Q: What does LC-ωPBE-D3(BJ)/SMD//B3LYP-D4 with no outer waters and a literature proton hydration energy give for the ionization of [Ni(CH2N5)2(H2O)4] in water to its conjugate base [Ni(CH2N5)2(OH)(H2O)3]⁻ and H⁺ (ligand, in any protonation state: 5-aminotetrazolate) (remark: the same calculation in ωB97M-V/SMD missed its lab check; the method's mean absolute error on like measurements is 4.1 log units; a species may have a lower form)?
A: The pKa at 25 °C is 15.8.

Q: What does r²SCAN-D4/SMD//B3LYP-D4 with 12 explicit outer waters give for the aqueous reaction [Ce(C3H2O4)2(H2O)4]⁻ → [Ce(C3H2O4)2(OH)(H2O)2]²⁻ + H2O + H⁺ (ligand, in any protonation state: malonate) (remark: the same calculation in ωB97M-V/SMD missed its lab check; the method's mean absolute error on like measurements is 2.6 log units; Ce's f orbital was held fixed, which can move it by several kJ/mol)?
A: The pKa at 25 °C is 10.5.

Q: What does r²SCAN-D4/SMD//B3LYP-D4 with no outer waters and a literature proton hydration energy give for the ionization of [Mg(C2H6O7P2)(H2O)4] in water to its conjugate base [Mg(C2H5O7P2)(H2O)4]⁻ and H⁺ (ligand, in any protonation state: 1-hydroxyethane-1,1-diphosphonate) (remark: the same calculation in ωB97M-V/SMD missed its lab check; the method's mean absolute error on like measurements is 4.0 log units)?
A: The pKa at 25 °C is 6.1.

Q: What does ωB97M-V/SMD//B3LYP-D4 with no outer waters and a literature proton hydration energy give for aqueous dissociation ([Bi(C2H3O2)(H2O)6]^2+ = [Bi(C2H3O2)(OH)(H2O)4]^+ + H2O + H^+) (ligand, in any protonation state: acetate) (remark: this method missed its lab check; the method's mean absolute error on like measurements is 4.1 log units)?
A: The pKa at 25 °C is -1.1 and the standard Gibbs energy of reaction at 25 °C is -6.5 kJ/mol.

Q: What does ωB97M-V/SMD//B3LYP-D4 with 12 explicit outer waters give for the acid dissociation [Ti(C3H3O4)2(OH)2(H2O)] ⇌ [Ti(C3H2O4)2(OH)(H2O)]⁻ + H2O + H⁺ in aqueous solution (ligand, in any protonation state: malonate) (remark: this method missed its lab check; the method's mean absolute error on like measurements is 1.6 log units)?
A: The pKa at 25 °C is -0.7 and the standard Gibbs energy of reaction at 25 °C is -4.0 kJ/mol.

Q: What does ωB97M-V/SMD//B3LYP-D4 with no outer waters and a literature proton hydration energy give for the reaction [Mn(C2H4NO2)(H2O)4]⁺(aq) ⇌ [Mn(C2H4NO2)(OH)(H2O)3](aq) + H⁺(aq) (ligand, in any protonation state: glycinate) (remark: this method missed its lab check; the method's mean absolute error on like measurements is 4.1 log units)?
A: The pKa at 25 °C is 10.6 and the standard Gibbs energy of reaction at 25 °C is 60.7 kJ/mol.

Task: estimate the ωB97M-V/SMD//B3LYP-D4 with no outer waters and a literature proton hydration energy result for the deprotonation of [Au(C5H7O2)(H2O)3]²⁺ in water to give [Au(C5H7O2)(OH)(H2O)2]⁺ and H⁺ (ligand, in any protonation state: acetylacetonate) (remark: this method missed its lab check; the method's mean absolute error on like measurements is 4.1 log units; a structure keeps a stray imaginary mode).
Answer: pKa at 25 °C -10.3 and standard Gibbs energy of reaction at 25 °C -58.8 kJ/mol

Task: estimate the r²SCAN-D4/SMD//B3LYP-D4 with no outer waters and a literature proton hydration energy result for aqueous dissociation ([Y(C4H5O6)(H2O)6]^2+ = [Y(C4H4O6)(H2O)5]^+ + H2O + H^+) (ligand, in any protonation state: L-tartrate) (remark: the same calculation in ωB97M-V/SMD missed its lab check; the method's mean absolute error on like measurements is 4.0 log units).
Answer: pKa at 25 °C 0.4

Q: What does ωB97M-V/SMD//B3LYP-D4 with 12 explicit outer waters give for the loss of H⁺ and H2O from [Ca(NO3)(H2O)6]⁺ to give [Ca(NO3)(OH)(H2O)4] in water (ligand, in any protonation state: nitrate) (remark: this method missed its lab check; the method's mean absolute error on like measurements is 1.6 log units; a species may have a lower form)?
A: The pKa at 25 °C is 14.0 and the standard Gibbs energy of reaction at 25 °C is 79.8 kJ/mol.

Task: estimate the PBE0-D3(BJ)/SMD//B3LYP-D4 with 12 explicit outer waters result for the deprotonation of [Sc(NO3)(H2O)5]²⁺ in water to give [Sc(NO3)(OH)(H2O)4]⁺ and H⁺ (ligand, in any protonation state: nitrate) (remark: the same calculation in ωB97M-V/SMD missed its lab check; the method's mean absolute error on like measurements is 2.2 log units; a species may have a lower form).
Answer: pKa at 25 °C 4.0

Q: What does r²SCAN-D4/SMD//B3LYP-D4 with no outer waters and a literature proton hydration energy give for the aqueous equilibrium [Mg(C2O4)(H2O)4] ⇌ [Mg(C2O4)(OH)(H2O)3]⁻ + H⁺ (ligand, in any protonation state: oxalate) (remark: the same calculation in ωB97M-V/SMD missed its lab check; the method's mean absolute error on like measurements is 4.0 log units)?
A: The pKa at 25 °C is 15.1.

Task: estimate the r²SCAN-D4/SMD//B3LYP-D4 with no outer waters and a literature proton hydration energy result for the reaction [Au(C2H7NO)(H2O)]⁺(aq) ⇌ [Au(C2H7NO)(OH)](aq) + H⁺(aq) (ligand, in any protonation state: ethanolamine) (remark: the same calculation in ωB97M-V/SMD missed its lab check; the method's mean absolute error on like measurements is 4.0 log units).
Answer: pKa at 25 °C 3.4

Q: What does LC-ωPBE-D3(BJ)/SMD//B3LYP-D4 with no outer waters and a literature proton hydration energy give for the aqueous-phase deprotonation [Sc(C4H5O6)(H2O)6]²⁺ → [Sc(C4H4O6)(H2O)4]⁺ + H⁺ + 2 H2O (ligand, in any protonation state: L-tartrate) (remark: the same calculation in ωB97M-V/SMD missed its lab check; the method's mean absolute error on like measurements is 4.1 log units)?
A: The pKa at 25 °C is -6.0.

Task: estimate the ωB97M-V/C-PCM//B3LYP-D4 with no outer waters and a literature proton hydration energy result for the ionization of [Cu(CH2N5)2(H2O)3] in water to its conjugate base [Cu(CH2N5)2(OH)(H2O)2]⁻ and H⁺ (ligand, in any protonation state: 5-aminotetrazolate) (remark: the same calculation in ωB97M-V/SMD missed its lab check).
Answer: pKa at 25 °C 6.3

Task: estimate the ωB97M-V/C-PCM//B3LYP-D4 with no outer waters and a literature proton hydration energy result for the loss of H⁺ and H2O from [Mn(C5H7O2)(H2O)4]⁺ to give [Mn(C5H7O2)(OH)(H2O)2] in water (ligand, in any protonation state: acetylacetonate) (remark: the same calculation in ωB97M-V/SMD missed its lab check).
Answer: pKa at 25 °C 11.5

Q: What does LC-ωPBE-D3(BJ)/SMD//B3LYP-D4 with no outer waters and a literature proton hydration energy give for the reaction of [Ca(C2H4NO2)(H2O)5]⁺ with H2O in water to give [Ca(C2H4NO2)(OH)(H2O)5] and H⁺ (ligand, in any protonation state: glycinate) (remark: the same calculation in ωB97M-V/SMD missed its lab check; the method's mean absolute error on like measurements is 4.1 log units)?
A: The pKa at 25 °C is 19.2.

Q: What does ωB97M-V/SMD//B3LYP-D4 with no outer waters and a literature proton hydration energy give for the aqueous equilibrium [Ru(C3H2O4)2(H2O)2]⁻ ⇌ [Ru(C3H2O4)2(OH)(H2O)]²⁻ + H⁺ (ligand, in any protonation state: malonate) (remark: this method missed its lab check; the method's mean absolute error on like measurements is 4.1 log units)?
A: The pKa at 25 °C is 4.7 and the standard Gibbs energy of reaction at 25 °C is 26.7 kJ/mol.

Task: estimate the ωB97M-V/SMD//B3LYP-D4 with 12 explicit outer waters plus a DLPNO-CCSD(T) correction found without them result for the acid dissociation [TeO(C2H4NO2)(OH)4]⁻ ⇌ [TeO2(C2H4NO2)(OH)3]²⁻ + H⁺ in aqueous solution (ligand, in any protonation state: glycinate) (remark: the same calculation in ωB97M-V/SMD missed its lab check; the method's mean absolute error on like measurements is 1.9 log units).
Answer: pKa at 25 °C 8.9